Simulation summary

Compound	Space group	System	Theory	Remark	Result
(10-10) VHf<sub>2</sub>C<sub>3</sub> surface	P-3m1	10.9 Å thick film	r2SCAN meta-GGA	-	surface energy σ 3.13 J m⁻²
(100) ZnTl<sub>2</sub>F<sub>4</sub> surface	I4/mmm	8.2 Å thick film	HISS	-	ionisation energy 7.58 eV
GaCa<sub>5</sub>Ge<sub>2</sub>	I4/mcm	neutral Ga-site vacancy, relative to the pure elements, supercell of 32 atoms	r2SCAN meta-GGA	-	formation enthalpy 1.18 eV
Hf7TiC8	P4/mmm	neutral O interstitial, 32-atom cell, from the pure elements	HSE06 hybrid DFT	doubtful: it includes the strain energy of another functional's geometry	formation enthalpy 0.72 eV
(110) SnSi<sub>2</sub>Ge<sub>3</sub> surface	Cmc2<sub>1</sub>	7.9 Å layer with hydrogen surface passivation	HSE12s	doubtful: this k-mesh is coarse for a metal	ionisation energy 5.06 eV
TaNbVW	F-43m	(110) surface, 6.7 Å film	r2SCAN+SOC	-	N(E) within ~0.2 eV of E<sub>F</sub> 1.259 states/eV per atom
InNbO4	P2/c	Ga substituting for Nb, 1 in 4	r2SCAN meta-GGA	-	net spin magnetization integrated over the cell 2 μ_B; maximum atom-resolved spin moment 0.765 μ_B
Co<sub>3</sub>V	Pm-3m	-	rMS-RPBEl	-	N(E) within ~0.4 eV of E<sub>F</sub> 0.736 states/eV per atom
Bi<sub>6</sub>CaSr	P4/mmm	Cd replacing Bi (next to 8 Bi and 4 Sr), 1 out of 24	r2SCAN meta-GGA	doubtful	substitution energy E<sub>sub</sub> 0.14 eV
AlYGeO<sub>5</sub>	Pbam	Sb replacing Ge, 1 out of 4	HSE06 hybrid DFT	-	calculated widest gap in the density of states around E<sub>F</sub> 2.550 eV; calculated E<sub>LUMO</sub> − E<sub>HOMO</sub> 1.453 eV; net spin magnetization integrated over the cell 1 μ_B; maximum atom-resolved spin moment 0.141 μ_B
In<sub>2</sub>Sb<sub>4</sub>Te<sub>9</sub>	Cm	2D sheet, thickness 1 layer	vdW-DF	doubtful: it includes the strain energy of another functional's geometry	formation energy from the elements -0.05 eV/atom
AuGaS2	R-3m	N substituting for S, 1 in 14	r2SCAN meta-GGA	-	calculated widest gap in the density of states around E<sub>F</sub> 1.026 eV; calculated E<sub>LUMO</sub> − E<sub>HOMO</sub> 0.000 eV